Calculations on monoclinic CoAg<sub>4</sub>Sn (C2/m) with PET-OMat-S (machine-learned potential) yield a lowest optical phonon at the zone centre (negative if imaginary) of 55.46 cm⁻¹. Calculations on rhombohedral Sb<sub>2</sub>Se<sub>2</sub>Te (R-3m) with r2SCAN+D3(BJ) yield a lowest optical phonon at the zone centre (negative if imaginary) of 47.40 cm⁻¹.